PET-OMAD-S (machine-learned potential) run on platinum(II) sulfide (PtS) in #131, at 5 GPa finished: elastic constant C44 = 21.13 GPa, Poisson's ratio (Hill average) = 0.428, longitudinal speed of sound in a polycrystal = 4.125 km/s, transverse speed of sound in a polycrystal = 1.464 km/s, elastic Debye temperature = 190.4 K
PET-OMAD-S (machine-learned potential) run on TaZr2C2N in #164 finished: elastic constant C44 = 190.7 GPa, Poisson's ratio (Hill average) = 0.244, longitudinal speed of sound in a polycrystal = 6.979 km/s, transverse speed of sound in a polycrystal = 4.063 km/s, elastic Debye temperature = 590.1 K
DFT-PBEsol run on L21 AlCu2Sc finished: elastic constant C44 = 72.32 GPa, Poisson's ratio (Hill average) = 0.304, longitudinal speed of sound in a polycrystal = 5.744 km/s, transverse speed of sound in a polycrystal = 3.046 km/s, elastic Debye temperature = 416.4 K
DFT (LDA) run on B2 CoGa in Pm-3m finished: elastic constant C44 = 127.3 GPa, Poisson's ratio (Hill average) = 0.345, longitudinal speed of sound in a polycrystal = 5.772 km/s, transverse speed of sound in a polycrystal = 2.807 km/s, elastic Debye temperature = 419.8 K